formula, space group, case, functional, remark, result
β-Si3N4(0001) with 6.0 NH2 and 6.0 NH per nm², -, "band of the Si-N stretch of NH2 bonded to Si (3 modes per cell) at the reacting site before the step N-H* + HfCp(NMe2)3 → N-Hf(C5H5)(NMe2)2* + HNMe2, 1.5 nm² cell", DFT-PBEsol, "not checked against measurements; rough, from few k-points", "infrared band strength per cell, summed over the two in-plane axes 320 km/mol"
unsupported 6-cation-layer (010) slab cleaved from ferroelectric o-ZrO2 (Pca21), -, "polar axis ∥ c, uncapped, 2×1 cell, Zr-site Sr doping in the first subsurface cation plane, 1 Sr and 1 O vacancy per 54 Å²", one-shot HSE06 on r²SCAN+rVV10 orbitals and geometries, the same calculation in r2SCAN+rVV10 missed its lab check; includes a rearrangement of a face with the dopants in the middle, "ΔE_seg from the slab center, negative if favorable 0.159 eV per Sr"
pristine Ni(111), -, "S atom (in C2H5S; bonded to C, and to 3 Ni of the surface) of reacted EtSH (split into C2H5S (on Ni) and H (on Ni)), areal coverage of 1.20 per square nanometer", r²SCAN ΔSCF on r²SCAN+rVV10 geometries, not checked against measurements; other products may be lower, "core-level S 2p3/2 binding-energy shift (relative to S bonded to H and C in gaseous EtSH, after adding the adsorbate-free surface's work function) -1.93 eV; initial-state part of the S 2p3/2 shift (relative to S bonded to H and C in gaseous EtSH, after adding the adsorbate-free surface's work function) 1.89 eV; final-state (screening) part of the S 2p3/2 shift (relative to S bonded to H and C in gaseous EtSH, after adding the adsorbate-free surface's work function) -3.82 eV"
a C vacancy near the interface of SiO2 on 4H-SiC(11-20), -, "6.9 Å into the 4H-SiC from interface 1, at a site bonded to 4 Si", hybrid DFT (HSE06), one site in one model; this method missed its lab check, thermodynamic charge-state transition energy (+2/+1) measured from the valence band top of 4H-SiC 1.56 eV; +2/+1 defect level measured down from the conduction-band bottom of 4H-SiC 1.57 eV; (+2/+1) charge transition level above the VBM of amorphous SiO2 3.94 eV; E_CBM(a-SiO2) − ε(+2/+1) 3.53 eV; thermodynamic charge-state transition energy (+1/0) measured from the valence band top of 4H-SiC 1.62 eV; +1/0 defect level measured down from the conduction-band bottom of 4H-SiC 1.51 eV
bare Al(111), -, "ordered monolayer of the thiol C6HF5S (R-SH → RS* + ½ H2, R = pentafluorophenyl), 3.63 molecules per nm², 2 per cell", rev-vdW-DF2, -, mean molecule–substrate bond count 2 per molecule; mean bond length between adsorbate S and surface Al 2.47 Å
m-zirconium(IV) oxide, -, "N_O–Al_Zr center, charge -1, spin 1/2, on the O site with 3 Zr at a mean 2.09 Å, about C1 symmetry, nucleus: Zr with 6 O at 2.05 to 2.31 Å and 1 N at 2.22 Å, 2.22 Å from the atom with the most spin", DD-PBE0 on HSE06 geometries, this charge is never the stable one; the isotropic part lacks core polarization, "b(⁹¹Zr) (axial hf coupling, A∥ = a + 2b) -0.59 MHz"
atomic phosphorus on Mo(111), -, "1.9 phosphorus atoms per square nanometre, energetically most favourable site", rev-vdW-DF2, -, P height above the topmost atoms of the clean surface 0.80 Å; P–Mo nearest-neighbour distance 2.46 Å; Bader charge on P -0.85 e
amorphous In-Ga-Zn-O (In:Ga:Zn = 1:2:1), -, "O atom (bonded to 1 Ga and 2 Zn; to 1 In, 1 Ga and 1 Zn without the defect; 3.05 Å from the defect) at an O vacancy (charge +2; the missing O was bonded to 1 In, 1 Ga and 1 Zn; nearest metals Ga at 1.9 Å, Zn at 2.1 Å, In at 3.0 Å, In at 3.1 Å and In at 3.4 Å)", LAK on r²SCAN geometries, such values missed their lab check; a learned potential made the glass; the structure isn't a minimum in HSE06; includes a lasting rearrangement of the glass, C_Q(¹⁷O) 4.06 MHz
amorphous In-Ga-Zn-O (In:Ga:Zn = 2:1:3), -, "Ga atom (bonded to 4 O at 1.80 to 1.89 Å), no defects, quench #6", r²SCAN with semicore states, such values missed their lab check; a learned potential made the glass, ⁷¹Ga QCC (C_Q) 18.6 MHz
amorphous In-Zn oxide (In:Zn = 1:3), -, "In atom (bonded to 5 O; to 6 O without the defect; 2.58 Å from the defect) at an O vacancy with one H 2.1 Å away (charge -1; as H on metal; the missing O was bonded to 2 In and 2 Zn; the metals nearest to the vacant site are Zn at 1.7 Å, In at 2.0 Å, Zn at 2.3 Å, In at 2.6 Å and Zn at 2.6 Å)", DFT (r2SCAN), "such values missed their lab check, which had only other elements; a learned potential made the glass; it may ionize in a larger cell; metals trap two of the electrons, and in HSE06 such forms are almost never as stable as charge +1", ¹¹⁵In quadrupole coupling C_Q (eQV_zz/h) 310 MHz; EFG tensor asymmetry 0.17
pristine Rh(111), -, "Cl atom (in Cl3W; bonded to W) of the adsorbed product of the step WCl4* → WCl3* + Cl* (earlier: WCl5 dissociates at its bond to Cl), areal coverage of 1.01 per square nanometer", PBEsol ΔSCF on r²SCAN+rVV10 geometries, "its lab check passed, but had no case like this; the product may have lower forms", "Cl 2p3/2 binding energy (referenced to the Fermi level, calibrated to one measured line) 198.11 eV"
gaseous SiF3(OSiH3), -, name: trifluoro(siloxy)silane, binary-encounter-Bethe (BEB) theory on G0W0 levels//ωB97X-D3(BJ), not checked against measurements, total cross section for ionization by electron impact at 15 eV 0.353 Å²; total cross section for ionization by electron impact at 20 eV 2.02 Å²; total cross section for ionization by electron impact at 30 eV 5.52 Å²; total cross section for ionization by electron impact at 50 eV 8.95 Å²; total cross section for ionization by electron impact at 70 eV 10.2 Å²; total cross section for ionization by electron impact at 100 eV 10.5 Å²
substitutional F at the O site in amorphous Ga2O3, -, "O site originally coordinated by three Ga atoms at 1.83, 1.93 and 1.95 Å", HISS, a learned potential made the glass; not checked against measurements; one site in one model, "Fermi level, counted upwards from the conduction band minimum, at which the ion takes two electrons and parts into a neutral O vacancy and a distant ion (charge +1) -0.15 eV"
transition state of the gas-phase oxidative addition Ir(Me-amd)(CO) + CH4 → IrH(Me-amd)(CH3)(CO), -, "singlet path, step 2 of 2; Me-amd: N,N'-dimethylacetamidinate", ωB97X-D3(BJ), -, C–H distance (bond broken in the reaction) 1.40 Å; Mayer bond order of the C–H bond broken in the reaction 0.44; iridium–carbon distance for the bond that the reaction forms 2.19 Å; MBO(Ir–C) for the bond formed during the reaction 0.60; iridium–hydrogen distance for the bond that the reaction forms 1.61 Å; MBO(Ir–H) for the bond formed during the reaction 0.62
amorphous Al2O3 film on amorphous In3GaZn2O8, -, added N atom (bonded to 1 O at 1.54 Å and 3 Al at 1.87 to 2.01 Å; 5.2 Å into the amorphous Al2O3 from the interface) at an O vacancy with added N (charge +1; 5.2 Å into the amorphous Al2O3 from the interface) in a stack, r²SCAN ΔSCF on HSE06 geometries, atoms' shifts narrowly missed their lab check; one small model of the interface; includes a wider rearrangement of the stack; a final state kept from drawing electrons into an empty level, "core-level N 1s binding energy (on a scale that puts the mean O 1s line of the amorphous Al2O3 at 531 eV, calibrated to one measured line of each element) 398.81 eV"
bare W(110) surface, -, "band of the skeletal bend at CH bonded to two C and two W (mixed with the skeletal bend at C bonded to two C, N and two W; one mode per cell) at the reacting site after the step aniline → NHPh* + H* (aniline dissociates at a bond to H), 1.1 nm² per periodic cell", rev-vdW-DF2, not checked against measurements; the product may have lower forms, out-of-plane IR intensity per cell 0.0 km/mol
tungsten monocarbide (01-12), P-6m2, "WC-type structure, relaxed 1×1 slab of 16.1 Å, cut between atomic planes spaced 0.41 Å, one face ending in C and the other in W, W-terminated face, W atom 1.07 Å deeper than the outermost atom", DFT (r2SCAN), r2SCAN probably overstates the clean faces' magnetism, outward relaxation relative to the bulk-terminated position 0.02 Å; displacement parallel to the surface from the ideal bulk site 0.02 Å; Bader charge 1.01 e; minimum W-C distance 2.195 Å; on-site magnetic moment m 0.03 μ_B
tungsten silicide, I4/mmm, "Nb in solid solution, chemical potentials bounded by the elemental phases or spontaneous vacancy formation, competing compounds not considered", RPBE on r²SCAN geometries, the same calculation in r2SCAN missed its lab check; may not be converged with the cell's size; this route is in doubt, "activation energy for W-vacancy-mediated diffusion at equilibrium under W-rich conditions, referenced to the most stable site 9.33 eV; equilibrium Ea for W-vacancy-assisted diffusion from the ground-state site, Si-rich 8.42 eV"
reaction Hf(N(CH3)2)4(NH3)* → Hf(N(CH3)2)4(NH2)* + H* on Hf/N-terminated HfN(100), -, -, harmonic transition-state theory on r²SCAN+rVV10//rev-vdW-DF2, the same calculation in rev-vdW-DF2 missed its lab check on barriers; further bonds break past the saddle, "log10 kf(200 °C) in s⁻¹ 0.1; log10 kf(300 °C) in s⁻¹ 2.4; log10 kf(400 °C) in s⁻¹ 4.0; 300 °C reverse rate constant per site at unit coverages, log10(k/s⁻¹) -18.6"
the gas-phase ligand exchange TiH2I2 + BH3 → TiH3I + BH2I, -, -, collision-limit rate theory on PBE0-D3(BJ)//ωB97X-D3(BJ), "not checked against measurements; no saddle was found, and the real rate may be far lower; the pair may be trapped as a complex", upper-bound log₁₀[k∞(100 °C)/(cm³ molec⁻¹ s⁻¹)] -25.9; upper-bound log₁₀[k∞(200 °C)/(cm³ molec⁻¹ s⁻¹)] -22.2; upper-bound log₁₀[k∞(300 °C)/(cm³ molec⁻¹ s⁻¹)] -19.8; upper-bound log₁₀[k∞(400 °C)/(cm³ molec⁻¹ s⁻¹)] -18.1
CH3F adsorbed on Si/Ti-terminated C54-TiSi2(131) (axes a < b < c), -, -, rev-vdW-DF2, this method missed its lab check on binding energies, harmonic free energy of adsorption at 10 Pa and 200 °C 0.29 eV; harmonic free energy of adsorption at 10 Pa and 300 °C 0.51 eV; harmonic free energy of adsorption at 10 Pa and 400 °C 0.72 eV
amorphous In-Ga-Zn-O (In:Ga:Zn = 3:2:1), -, "In atom (bonded to 5 O; 3.09 Å from the defect) at an O vacancy (charge +2; the missing O was bonded to 1 In, 1 Ga and 1 Zn; nearest metals Ga at 2.2 Å, In at 2.5 Å, Zn at 2.6 Å, In at 3.1 Å and Ga at 3.5 Å)", HSE06 on r²SCAN geometries, "such values missed their lab check, which had only other elements; a learned potential made the glass", ¹¹⁵In quadrupole coupling C_Q (eQV_zz/h) -328 MHz
HfZrO4, Pc, "C on O's site next to La on Zr's site, polar orthorhombic phase, Hf and Zr in alternate (001) planes, charge +1, on the O site with 2 Hf at 2.13 to 2.25 Å and 2 Zr at 2.13 to 2.26 Å, atom: C with 2 O at 1.50 to 1.52 Å, 2 Hf at 2.15 to 2.38 Å, 1 Zr at 2.47 Å and 1 La at 2.76 Å, part of the defect", PBEsol ΔSCF on r²SCAN geometries, such values missed their lab check, C 1s binding energy minus that of carbon substituting for oxygen in charge state -2 5.37 eV
AlN(10-10) surface with each top-layer Al capped by one NH2 and each top-layer N by one H, -, "band of the bend of NH bonded to three Al (the highest in wavenumber of 4 such; one mode per cell) at the reacting site after the step N-H* + HfCl4 → N-HfCl3* + HCl, 0.9 nm² per periodic cell", DFT-PBEsol, "not checked against measurements; the product may have lower forms; rough, from few k-points", "infrared band strength per cell, summed over the two in-plane axes 120 km/mol"
pristine Ir(111), -, "ordered monolayer of the phosphonic acid C12H24F3O3P (R-PO(OH)2 → RPO3H* + ½ H2, R = 12,12,12-trifluorododecyl), surface density 4.49 molecules per nm², 2 in each cell", BEEF-vdW on rev-vdW-DF2 geometries, not checked against measurements, φ (uncoated substrate) 5.72 eV
OH-terminated α-cristobalite SiO2(101) with 4.9 OH nm⁻² as single silanols, -, "reaction Mg-O-H* + Zr(NMe2)4 → Mg-O-Zr(NMe2)3* + HNMe2 (next cycle's ligand exchange; following O-H* + MgCp2 → O-Mg(C5H5)* + CpH and then O-Mg(C5H5)* + H2O → O-Mg(OH)* + CpH; the grafted Mg is bonded to two O and one OH of the surface), A_cell = 1.63 nm²", r²SCAN+rVV10, the starting surface has a lower form; charges from the smooth valence density, atoms-in-molecules (Bader) charge on the reacting oxygen in the activated complex -1.41 e; atoms-in-molecules (Bader) charge on the reacting hydrogen in the activated complex 0.60 e; atoms-in-molecules (Bader) charge on the reacting zirconium in the activated complex 2.40 e; atoms-in-molecules (Bader) charge on the reacting nitrogen in the activated complex -1.30 e
a-Al2O3 with 7.2 OH/nm², -, "reaction O-H* + TiCl4 → O-TiCl3* + HCl (first ligand exchange), in-plane supercell area 1.11 nm²", RPBE//r²SCAN+rVV10, not checked against measurements; one patch of a glass that a learned potential made; other bonds change too, "reaction energy ΔE, separated reactants → separated products -0.23 eV; energy change from separated reactants to products still adsorbed on the surface -0.06 eV; desorption energy of the gaseous product -0.17 eV"
pristine Re(0001), -, "ordered monolayer of the carboxylic acid C19H38O2 (R-COOH → RCOO* + ½ H2, R = octadecyl), surface density 4.36 molecules per nm², 2 in each cell", r²SCAN+rVV10 on rev-vdW-DF2 geometries, not checked against measurements, "ΔE_rxn per molecule (vs uncoated surface + gas, negative if favourable) -3.02 eV; φ (uncoated substrate) 5.17 eV"
hydroxylated (0001) surface of hexagonal La2O3 with 10.0 OH groups per square nanometer, -, "band of the bend of OH bonded to three La (the 4th highest in wavenumber of 4 such; one mode per cell) at the reacting site after the step O-H* + O-HfCl3* → (O)2HfCl2* + HCl (earlier: HfCl4 binds at O-H and loses Cl as HCl), 1.2 nm² per periodic cell", r²SCAN+rVV10, "such values missed their lab check in r2SCAN+rVV10; one of several forms of this termination; the product may have lower forms; less sure, as it couples to atoms that were held", "harmonic frequency ω 435 1/cm; harmonic freq. (deuterated, H → D) 333 1/cm"
InAl3As4, P-43m, "point defect W_In, ordered phase of the alloy", hybrid DFT (HSE06), "spin-orbit coupling matters here, and is left out; less sure for a partly filled d or f shell", (+/0) level relative to the valence band maximum 1.25 eV; (+/0) level's depth below the conduction band minimum 0.91 eV; (0/-) level relative to the valence band maximum 1.74 eV; (0/-) level's depth below the conduction band minimum 0.42 eV
F on O's site in amorphous Ga-Zn oxide (Ga:Zn = 5:1), -, "at an O site originally bonded to Ga at 1.84 Å, Ga at 1.88 Å, Ga at 1.90 Å", DD-PBE0, a learned potential made the glass; not checked against measurements; one site in one model, "Fermi level, counted upwards from the conduction band minimum, at which the ion takes two electrons and parts into a neutral O vacancy and a distant ion (charge +1) -0.32 eV"
the intermediate in the aqueous cleavage of the Si-O bond of Si(OSiH3)(OH)2-OSiH3 (a cluster model of SiO2) by F⁻, -, "6 further explicit waters, etchant at 1 mol/L, associative path; at this point: adduct", B3LYP-D4/C-PCM, -, Si–O distance to the leaving group 1.777 Å; internuclear separation R(Si–F) of the new bond 1.726 Å; new bond–leaving group bond angle 178 deg